First-principles data

1. Ge2BiSbTe4Se (Cm, monoclinic): r2SCAN (remark: doubtful: it includes the strain energy of another functional's geometry) formation energy -0.1 eV/atom
2. 3R-NbSe2 (R3m), sheet, 1 layer: PET-MAD-S 1.6 (machine-learned potential) (remark: doubtful: it includes the strain energy of another functional's geometry) formation energy -1.0 eV/atom
3. diphosphorus trisulfide (C2/m, monoclinic): optB86b-vdW (remark: doubtful: it includes the strain energy of another functional's geometry) formation energy -0.2 eV/atom [observed: P2S3 (phase not stated): formation enthalpy -80 kJ/mol]
4. InGaS3 (Cc, monoclinic): PET-OMAD-S (machine-learned potential) formation energy -0.6 eV/atom
5. LaScSi2O7 (C2, monoclinic): AM05 (remark: doubtful: it includes the strain energy of another functional's geometry) formation energy -3.2 eV/atom
6. antimony triselenide (Pnma, orthorhombic), 2D sheet, 1-layer: PBE+D3 (remark: doubtful: it includes the strain energy of another functional's geometry) formation energy -0.2 eV/atom
7. Ti3VC2N2 (R3m, rhombohedral): optB88-vdW (remark: doubtful: it includes the strain energy of another functional's geometry) formation energy -1.5 eV/atom
8. In4PAs3 (Pmm2): PW91 (remark: doubtful: it includes the strain energy of another functional's geometry) formation energy -0.2 eV/atom